Simulation summary

r2SCAN+rVV10 predicts that C9H9ClN2O2 (P-1) has a ⟨q_Bader⟩(C) of 0.50 e, a ⟨q_Bader⟩(H) of 0.07 e, a ⟨q_Bader⟩(O) of -1.19 e, a ⟨q_Bader⟩(N) of -1.29 e and a ⟨q_Bader⟩(Cl) of -0.22 e.